Simulation summary

DFT-LDA run on CdPb2Cl6 (P-31m) finished: elastic constant C33 = 47.96 GPa, elastic constant C44 = 22.23 GPa, highest Γ-point phonon frequency of the simulation cell = 278.9 1/cm, Poisson's ratio (Voigt–Reuss–Hill average) = 0.399, aggregate compressional wave velocity VP = 3.531 km/s, transverse sound velocity vt of the polycrystalline aggregate = 1.448 km/s
r2SCAN meta-GGA run on fcc iridium, (001) surface, 15.3 Å film finished: E_vac − EF = 5.6 eV [lab value: work function = 5.67 eV (fcc, single crystal, (001) face)]